## Mg3Hf2ZrIr3In3 (Imm2)
DFT (r2SCAN) results
maximum phonon frequency at Γ (simulation cell): 309.5 1/cm
formation energy referenced to the F4̄3m phases of MgZrIrIn and MgHfIrIn: -0.415 meV per atom

## monoclinic In₃AlGaBAs₆ (Cm, No. 8)
DFT (r2SCAN) results
maximum phonon frequency at Γ (simulation cell): 582.0 1/cm
formation energy referenced to the Cm phases of GaAl₄BAs₆ and GaIn₄BAs₆: -13.57 meV per atom

## orthorhombic Co₂Ti₃Ta (Fmm2, No. 42)
EAM (force field) results
remark: doubtful: it relaxed to a cell whose proportions differ from the given one's by over 8%
maximum phonon frequency at Γ (simulation cell): 335.2 1/cm
formation energy referenced to the I4/mcm phases of Ta₂Co and Ti₂Co: 60.84 meV per atom

## orthorhombic molybdenum dioxydifluoride (MoO₂F₂) (Pmc2₁, No. 26)
r²SCAN+rVV10 results
maximum phonon frequency at Γ (simulation cell): 1030 1/cm

## trigonal Al₄Se₃SCl₄ (P3m1, No. 156)
r²SCAN+D3(BJ) results
maximum phonon frequency at Γ (simulation cell): 575.7 1/cm
formation energy referenced to the P3m1 phases of AlSCl and AlSeCl: 2.015 meV per atom

## YIn3O6 (R3)
HSEsol results
maximum phonon frequency at Γ (simulation cell): 626.1 1/cm
formation energy referenced to the R3̄c phases of In₂O₃ and Y₂O₃: 12.39 meV per atom

## orthorhombic Rb₂Cs₂TeHI (Imm2, No. 44)
hybrid DFT (HSE06) results
maximum phonon frequency at Γ (simulation cell): 656.5 1/cm
formation energy referenced to the I4mm phases of Cs₄TeHI and Rb₄TeHI: 6.501 meV per atom

## tetragonal ordered MnFe₂Al₁.₅In₁.₅ (I4/mmm, No. 139)
MACE-MPA-0 (machine-learned potential) results
maximum phonon frequency at Γ (simulation cell): 274.9 1/cm

## orthorhombic CoBa₂O₃ (Immm, No. 71)
PET-OMat-S (machine-learned potential) results
maximum phonon frequency at Γ (simulation cell): 429.0 1/cm

## Hf2SSe2Te (Pm)
r²SCAN+D3(BJ) results
maximum phonon frequency at Γ (simulation cell): 290.8 1/cm

## triclinic LiNa₅Cl₃Br₃ (P1, No. 1)
hybrid DFT (HSE06) results
maximum phonon frequency at Γ (simulation cell): 304.8 1/cm
formation energy referenced to the P4̄m2 phases of Li₂ClBr and Na₂ClBr: 3.522 meV per atom

## rock-salt zinc(II) oxide (Fm3̄m, No. 225)
r²SCAN+D3(BJ) results
maximum phonon frequency at Γ (simulation cell): 543.5 1/cm

## monoclinic GaAg₂BSe₂S₂ (C2, No. 5)
PET-OMAD-S (machine-learned potential) results
maximum phonon frequency at Γ (simulation cell): 616.8 1/cm
formation energy referenced to the I4̄ phases of Ag₂GaBS₄ and Ag₂GaBSe₄: 2.940 meV per atom

## K2AuBr2Cl2 (Cmmm)
HSEsol results
maximum phonon frequency at Γ (simulation cell): 278.1 1/cm
formation energy referenced to the P4/mmm phases of K₂AuBr₄ and K₂AuCl₄: -0.507 meV per atom

## LaRu2P2 (Fmmm)
PET-OMat-S (machine-learned potential) results
maximum phonon frequency at Γ (simulation cell): 381.3 1/cm

## NaAuF4 (I4/mcm)
DFT (r2SCAN) results
maximum phonon frequency at Γ (simulation cell): 579.6 1/cm

## triclinic ordered KIBr₀.₅Cl₀.₅ (P1, No. 1)
DFT (PBEsol) results
maximum phonon frequency at Γ (simulation cell): 188.5 1/cm

## tetragonal ordered Mg₀.₂Hg₀.₈O (I4̄, No. 82)
DFT (PBEsol) results
maximum phonon frequency at Γ (simulation cell): 498.0 1/cm

## monoclinic In₃Sc₂Ca (P2/m, No. 10)
PET-OMAD-S (machine-learned potential) results
maximum phonon frequency at Γ (simulation cell): 226.8 1/cm

## monoclinic HCoO₂ (P2₁, No. 4)
r²SCAN+rVV10 results
maximum phonon frequency at Γ (simulation cell): 3072 1/cm

## monoclinic NbAu₃SeS₂Te (Cm, No. 8)
hybrid DFT (HSE06) results
maximum phonon frequency at Γ (simulation cell): 392.3 1/cm
formation energy referenced to the R3m phases of Au₃NbSe₃Te and Au₃NbS₃Te: -1.224 meV per atom

## Cd5STe4 (Imm2)
MACE-MPA-0 (machine-learned potential) results
maximum phonon frequency at Γ (simulation cell): 241.6 1/cm

## monoclinic ordered Ba₀.₅Sr₁.₅Ag₂Se₃ (Cm, No. 8)
DFT (PBEsol) results
maximum phonon frequency at Γ (simulation cell): 181.6 1/cm
formation energy referenced to the C2/m phases of Ba₂Ag₂Se₃ and Sr₂Ag₂Se₃: -5.698 meV per atom

## TaRuCoPt (P2/m)
PET-OMat-S (machine-learned potential) results
maximum phonon frequency at Γ (simulation cell): 237.1 1/cm

## orthorhombic GaBN₂ (Pmc2₁, No. 26)
DFT (PBEsol) results
maximum phonon frequency at Γ (simulation cell): 999.2 1/cm
formation energy referenced to the P63mc phases of GaN and BN: 229.3 meV per atom

## tetragonal Ti₂Ru (I4/mmm, No. 139)
PET-OMat-S (machine-learned potential) results
maximum phonon frequency at Γ (simulation cell): 333.6 1/cm

## LaRu2SiGeN (I4mm)
PET-OMat-S (machine-learned potential) results
maximum phonon frequency at Γ (simulation cell): 880.1 1/cm

## orthorhombic InKH₂ (Cmcm, No. 63)
DFT-LDA results
maximum phonon frequency at Γ (simulation cell): 1499 1/cm

## tetragonal Au₂IrCr (P4/mmm, No. 123)
MACE-MPA-0 (machine-learned potential) results
maximum phonon frequency at Γ (simulation cell): 207.5 1/cm
formation energy referenced to the Pm3̄m phases of CrIr₃ and CrAu₃: 226.4 meV per atom

## rhombohedral PbBaFr₂F₆ (R3, No. 146)
DFT (r2SCAN) results
maximum phonon frequency at Γ (simulation cell): 402.4 1/cm
formation energy referenced to the R3c phases of FrPbF₃ and FrBaF₃: 4.052 meV per atom

## Ca2AlNbO6 (Fm-3m)
vdW-DF-cx results
maximum phonon frequency at Γ (simulation cell): 897.0 1/cm
Poisson's ratio (Voigt–Reuss–Hill average): 0.241
polycrystalline longitudinal sound velocity: 8.889 km/s
polycrystalline transverse sound velocity: 5.189 km/s
Θ_D (elastic): 762.1 K

## triclinic Cr₂MnSe₄ (P1̄, No. 2), -1% (001) biaxial strain
DFT (PBEsol) results
maximum phonon frequency at Γ (simulation cell): 283.9 1/cm
largest on-site spin moment: 3.874 Bohr magnetons
strain energy: 1.222 meV per atom
half-trace of the in-plane stress tensor (compression negative): -1.056 GPa